Computed values

PET-OMAD-S (machine-learned potential) gives PtAuSn8 [C222, No. 21] an E_form of -0.22 eV atom⁻¹.
DFT-r2SCAN predicts that BaSrZr2O6 [Pmm2, No. 25] (under biaxial strain of -0.75% in the (001) plane) (remark: doubtful) has a longest O bond length in the first coordination shell of 2.138 Å.
PET-OMAD-S (machine-learned potential) gives NaMo3O9 [P6/mmm, No. 191] a min. optical phonon freq. at Γ (imag. as negative) of -130.2 cm⁻¹.
DFT-r2SCAN gives LaCd4 [I4/mmm, No. 139] a lattice parameter a of 4.544 Å, a lattice parameter c of 12.41 Å, a density ρ of 7.628 g cm⁻³, a mean nearest-neighbor separation of 2.936 Å, a shortest bond length from Cd to its first coordination sphere of 2.735 Å and a longest Cd bond length in the first coordination shell of 3.213 Å.